Calculated properties

| formula | space group | method | result |
|---|---|---|---|
| Sr2YSnN3 | Pnma | r2SCAN meta-GGA | net spin moment 0.00 μB per atom |
| monoclinic MoBr2 | P21/c, #14 | r2SCAN+U+rVV10 | net spin moment 1.33 μB per atom |
| SrCo2GeO6 | P63/m | r2SCAN meta-GGA | net spin moment 0.00 μB per atom |
| orthorhombic Mg3BaO4 | Aem2, #39 | r2SCAN meta-GGA | crystallographic density Dx 4.52 g/cm³; decomposition energy (negative if stable) 42 meV atom⁻¹; E_coh per atom 5.19 eV/atom |